Calculated properties

ωB97X-D3(BJ) run on gaseous SiH2(PH3)⁻, doublet, in loosely held pieces, anion of: dihydrido(phosphine)silicon finished: Si partial atomic charge (Hirshfeld) = -0.55 e, Hirshfeld spin population ρ_spin(Si) = 0.82